compound & space group & system & theory & remark & activation energy for net-transport (non-tracer) diffusion of Si along the c axis at 300 °C [eV] & log₁₀(D$_c$ / cm² s⁻¹) for net Si transport at 100 °C (non-tracer) & log₁₀(D$_c$ / cm² s⁻¹) for net Si transport at 300 °C (non-tracer) & log₁₀(D$_c$ / cm² s⁻¹) for net Si transport at 400 °C (non-tracer) & D$_0$ of Si for net transport (not tracer), ∥ c [cm²/s] & activation volume of the non-tracer, net-transport diffusivity of Si in the [001] direction [atomic volumes] \\
\hline
MoSi$_2$ & #139 & 0.2 at.% excess Mo & r2SCAN + transition-state theory with r2SCAN vibrations & this method missed its lab check on diffusion in compounds; may not be converged with the cell's size; a lower path may exist & 2.25 & -32.3 & -21.7 & -18.8 & 0.01 & 0.86 \\